DFT results

| formula | system | theory | remark | lower bound on the uptake rate on W(110) relative to that on Si3N4 at 250 °C, as log10 | lower bound on the uptake rate on W(110) relative to that on Si3N4 at 400 °C, as log10 | maximum log10 ratio of uptake rates, W(110) over Si3N4, at 250 °C (upper bound) | maximum log10 ratio of uptake rates, W(110) over Si3N4, at 400 °C (upper bound) |
|---|---|---|---|---|---|---|---|
| adsorbate-free W(110) against non-crystalline Si3N4 with 4.3 NH2 and 4.3 NH per square nanometre | initial uptake of WCl5 after the inhibitor acetic acid (100 Pa; a full layer wherever it stays), precursor supplied at 10 Pa | transition-state theory on r²SCAN+rVV10 (no better than guessing on published processes) | this method missed its lab check on sticking probabilities; first steps on ideal surfaces, not a film's selectivity; one patch of a glass that a learned potential made; the limits are for a further step that takes 1 s or no time; the slab has a lower form; this approach missed its lab check on selectivity; uptake on Si3N4 may be too low; uptake on W(110) may be too low | -23.4 | -18.2 | -19.2 | -14.7 |